Simulation summary

According to hybrid DFT (HSE06), C on O's site in MgO (Fm-3m) (in its lowest form at each charge) (remark: not checked against measurements) has a relaxation volume (charge -2, Fermi level at the valence band top) of 15.9 Å³, a relaxation volume (charge -2, Fermi level at the conduction band bottom) of -4.8 Å³, a slope of the formation energy with tensile biaxial strain in the (001) plane (charge -2, Fermi level at the valence band top) of -225 meV/% and a slope of the formation energy with tensile strain under uniaxial stress along [110] (charge -2, Fermi level at the valence band top) of -108 meV/%. According to DFT (r2SCAN), an arsenic-on-zinc substitution in B4 ZnO (in its lowest form at each charge) (remark: not checked against measurements) has a relaxation volume (charge +1, Fermi level at the valence band top) of 7.6 Å³, a relaxation volume (charge +1, Fermi level at the conduction band bottom) of 9.2 Å³, a slope of the formation energy with tensile biaxial strain in the (001) plane (charge +1, Fermi level at the valence band top) of -8 meV/% and a slope of the formation energy with tensile strain under uniaxial stress along [100] (charge +1, Fermi level at the valence band top) of -2 meV/%. At the DD-r2SCAN level, a rhenium-on-silicon substitution in α-quartz SiO<sub>2</sub> (No. 154) (in its lowest form at each charge) (remark: not checked against measurements) shows a relaxation volume (charge +1, Fermi level at the valence band top) of 5.3 Å³ and a relaxation volume (charge +1, Fermi level at the conduction band bottom) of 26.0 Å³. According to hybrid DFT (HSE06), interstitial B in zinc-blende GaAs (F-43m) (in the lowest form on its migration path) (remark: a rival form or path lies close; the same calculation in r2SCAN missed its lab check) has a relaxation volume (charge +1, Fermi level at the valence band top) of 18.7 Å³ and a relaxation volume (charge +1, Fermi level at the conduction band bottom) of 37.4 Å³. At the DFT-PBEsol level, Ge on Au's site in Au (Fm-3m) (remark: this method missed its lab check) shows a relaxation volume of 1.1 Å³, a slope of the formation energy with tensile biaxial strain in the (111) plane of -7 meV/% and a slope of the formation energy with tensile strain under uniaxial stress along [100] of -1 meV/%. At the DFT (r2SCAN) level, an indium-on-nickel substitution in B2 NiAl (remark: not checked against measurements) shows a relaxation volume of 13.7 Å³, a slope of the formation energy with tensile biaxial strain in the (001) plane of -109 meV/% and a slope of the formation energy with tensile strain under uniaxial stress along [100] of -33 meV/%. At the DD-r2SCAN level, a technetium-on-hafnium substitution in monoclinic HfO<sub>2</sub> (No. 14) (in its lowest form at each charge) (remark: not checked against measurements) shows a relaxation volume (charge +1, Fermi level at the valence band top) of -6.5 Å³ and a relaxation volume (charge +1, Fermi level at the conduction band bottom) of -5.3 Å³. According to DFT-PBEsol, a manganese-on-aluminum substitution in C16 CuAl<sub>2</sub> (remark: not checked against measurements) has a relaxation volume of -4.0 Å³, a local moment on the solute of 3.2 μB, a change in the total moment from the defect of 3.4 μB, a slope of the formation energy with tensile biaxial strain in the (001) plane of 8 meV/% and a slope of the formation energy with tensile strain under uniaxial stress along [100] of 3 meV/%. At the r2SCAN (VASP) level, Be on Al's site at the intrinsic stacking fault on (111) in Al (Fm-3m) shows a relaxation volume (far from the fault) of -6.2 Å³. According to DFT (r2SCAN), a sulfur-on-nitrogen substitution in wurtzite AlN (No. 186) (in its lowest form at each charge) (remark: not checked against measurements) has a relaxation volume (charge 0) of 14.7 Å³, a slope of the formation energy with tensile biaxial strain in the (001) plane (charge 0) of -246 meV/%, a slope of the formation energy with tensile strain under uniaxial stress along [100] (charge 0, minimum over orientations) of -92 meV/% and a slope of the formation energy with tensile strain under uniaxial stress along [100] (charge 0, maximum over orientations) of -79 meV/%. According to DFT (r2SCAN), an indium-on-silicon substitution in 4H-SiC (in its lowest form at each charge) (remark: not checked against measurements) has a relaxation volume (charge 0) of 10.4 Å³, a slope of the formation energy with tensile biaxial strain in the (001) plane (charge 0) of -236 meV/%, a slope of the formation energy with tensile strain under uniaxial stress along [100] (charge 0, minimum over orientations) of -140 meV/% and a slope of the formation energy with tensile strain under uniaxial stress along [100] (charge 0, maximum over orientations) of -71 meV/%. According to DFT (r2SCAN), F trapped at a vacancy of Al in Mo3Al (Pm-3n) (F next to 5 Mo) (remark: rough, from a coarse k-mesh) has a relaxation volume of -0.4 Å³. At the DFT (r2SCAN) level, a fluorine interstitial defect in hexagonal GeO<sub>2</sub> (in the lowest form on its migration path) (remark: a rival form or path lies close; not checked against measurements) shows a relaxation volume (charge -1, Fermi level at the valence band top) of 16.3 Å³ and a relaxation volume (charge -1, Fermi level at the conduction band bottom) of 9.7 Å³. At the RPBE level, Ru on Ti's site in C54 TiSi2 (Fddd) (remark: not checked against measurements) shows a relaxation volume of -5.8 Å³, a slope of the formation energy with tensile biaxial strain in the (001) plane of 82 meV/% and a slope of the formation energy with tensile strain under uniaxial stress along [100] of 46 meV/%. At the DFT (r2SCAN) level, an oxygen interstitial adjacent to a silicon-on-hafnium substitution in HfZrO<sub>4</sub> (No. 7) (an ordered alloy, in its lowest form at each charge) (remark: not checked against measurements) shows a relaxation volume (charge 0) of 4.2 Å³, a slope of the formation energy with tensile biaxial strain in the (001) plane (charge 0) of -200 meV/% and a slope of the formation energy with tensile strain under uniaxial stress along [100] (charge 0) of -41 meV/%. According to hybrid DFT (HSE06), As on N's site next to a vacancy of N in β-Si3N4 (P63/m) (in the lowest form on its migration path) (remark: not checked against measurements) has a relaxation volume (charge +1, Fermi level at the valence band top) of 10.9 Å³ and a relaxation volume (charge +1, Fermi level at the conduction band bottom) of 13.2 Å³. At the DD-r2SCAN level, substitutional technetium in diamond cubic Si (in its lowest form at each charge) shows a relaxation volume (charge +1, Fermi level at the valence band top) of 3.1 Å³, a relaxation volume (charge +1, Fermi level at the conduction band bottom) of 0.4 Å³, a slope of the formation energy with tensile biaxial strain in the (001) plane (charge +1, Fermi level at the valence band top) of -24 meV/% and a slope of the formation energy with tensile strain under uniaxial stress along [110] (charge +1, Fermi level at the valence band top) of -11 meV/%. At the hybrid DFT (HSE06) level, a nitrogen-on-oxygen substitution in monoclinic ZrO<sub>2</sub> (in its lowest form at each charge) (remark: not checked against measurements) shows a relaxation volume (charge -1, Fermi level at the valence band top) of 2.0 Å³, a relaxation volume (charge -1, Fermi level at the conduction band bottom) of 2.5 Å³, a slope of the formation energy with tensile biaxial strain in the (001) plane (charge -1, Fermi level at the valence band top) of -73 meV/% and a slope of the formation energy with tensile strain under uniaxial stress along [100] (charge -1, Fermi level at the valence band top) of -51 meV/%. At the DFT (r2SCAN) level, a vanadium-on-titanium substitution in rock-salt TiC (No. 225) (remark: not checked against measurements) shows a relaxation volume of -2.9 Å³, a slope of the formation energy with tensile biaxial strain in the (001) plane of 71 meV/% and a slope of the formation energy with tensile strain under uniaxial stress along [100] of 29 meV/%. At the DFT (r2SCAN) level, a tantalum interstitial defect in hexagonal GaN (in the lowest form on its migration path) (remark: a rival form or path lies close; not checked against measurements) shows a relaxation volume (charge +2, Fermi level at the valence band top) of 23.1 Å³ and a relaxation volume (charge +2, Fermi level at the conduction band bottom) of 34.5 Å³. At the DD-r2SCAN level, antisite nitrogen on the oxygen sublattice in sinoite (Si<sub>2</sub>N<sub>2</sub>O) (in its lowest form at each charge) (remark: not checked against measurements) shows a relaxation volume (charge +1, Fermi level at the valence band top) of 2.3 Å³ and a relaxation volume (charge +1, Fermi level at the conduction band bottom) of 12.4 Å³. According to DFT-PBEsol, As on Si's site in fluorite-type CoSi2 (Fm-3m) (remark: not checked against measurements) has a relaxation volume of 2.7 Å³, a slope of the formation energy with tensile biaxial strain in the (001) plane of -26 meV/% and a slope of the formation energy with tensile strain under uniaxial stress along [100] of -8 meV/%. At the DFT (r2SCAN) level, a hydrogen interstitial defect in HfSiO<sub>4</sub> (No. 141) (in its lowest form at each charge) (remark: not checked against measurements) shows a relaxation volume (charge +1, Fermi level at the valence band top) of 1.8 Å³, a relaxation volume (charge +1, Fermi level at the conduction band bottom) of 5.8 Å³, a slope of the formation energy with tensile biaxial strain in the (001) plane (charge +1, Fermi level at the valence band top) of -40 meV/%, a slope of the formation energy with tensile strain under uniaxial stress along [100] (charge +1, Fermi level at the valence band top, minimum over orientations) of -51 meV/% and a slope of the formation energy with tensile strain under uniaxial stress along [100] (charge +1, Fermi level at the valence band top, maximum over orientations) of 13 meV/%. According to hybrid DFT (HSE06), F on O's site next to F on O's site in α-Al2O3 (R-3c) (in its lowest form at each charge) (remark: not checked against measurements) has a relaxation volume (charge 0) of 10.6 Å³, a slope of the formation energy with tensile biaxial strain in the (001) plane (charge 0) of -373 meV/%, a slope of the formation energy with tensile strain under uniaxial stress along [100] (charge 0, minimum over orientations) of -157 meV/% and a slope of the formation energy with tensile strain under uniaxial stress along [100] (charge 0, maximum over orientations) of -79 meV/%.